First-principles data

Formula & Case & Functional & Remark & Result \\
\hline
half-monolayer (2×1) phase of O in triply coordinated sites on W(110) & Zn atom (in C2H5Zn; bonded to C, and to 3 W of the surface) of the adsorbed product of the step ZnEt2 → ZnEt* + Et*, coverage 0.88 × 10¹⁴ cm⁻² & r²SCAN+rVV10 & the product may have lower forms & d_Zn-C 1.95 Å; d_min(Zn_ads–W_surf) 2.76 Å; largest Zn(adsorbate)–W(surface) bond distance 2.81 Å; vertical distance above the highest heavy atom of the adsorbate-free surface 1.1 Å \\
bare Cu2O(111) & Zn atom (in C2H5Zn; bonded to C, and to 2 O and Cu of the surface) of reacted ZnEt2 (split into C2H5Zn (on Cu and O) and C2H5O (with O from the slab, with no bond to the surface)), coverage 0.81 per nm² & r²SCAN+rVV10 & another termination may be more stable; the surface is metastable, as it has a lower form; includes a rearrangement of the slab; other products may be lower & d_Zn-C 1.95 Å; d_min(Zn_ads–O_surf) 1.92 Å; largest Zn(adsorbate)–O(surface) bond distance 2.03 Å; Zn–Cu bond length to the surface 2.60 Å; vertical distance above the highest heavy atom of the adsorbate-free surface 1.3 Å \\